Formula  Space group  Functional  Remark  Result
Bi₄O₇  P1̄, triclinic  r²SCAN  -  d_max from Bi to its first coordination shell 2.780 angstrom
Sr2Rh3Al  R-3m  optB88-vdW  -  density of electronic states g(E) within roughly 0.2 eV on either side of the Fermi level 0.455 states/eV per atom
HfZrRuZn  I4/mmm, tetragonal  HISS  -  B0 160 GPa
Fe₃Al₂Si  P4/mmm, tetragonal  GGA-PBEsol  doubtful: it relaxed to a cell whose proportions differ from the given one's by over 8%  speed of sound (shear waves, polycrystal) 4.508 km s⁻¹; elastic-constant Debye temperature TD 669.7 K